Calculated properties

HfTi3Si4 (110) surface (Pmc21), 8.3 Å film by HSE06 -> calculated E_gap 0.00 eV
Au2AgSn4 (10-11) surface (R-3m), 3.9 Å film by r²SCAN -> vacuum work function 4.44 eV
ScAgSe2 (P212121), (001) surface, 13.1 Å film by HSE12s -> calculated E_gap 1.83 eV
MgWPd6 (P4/mmm), neutral Pd-on-W antisite defect (Pd_W), 32-atom cell, from the pure elements by PET-OMAD-S (machine-learned potential) -> energy of formation 0.18 eV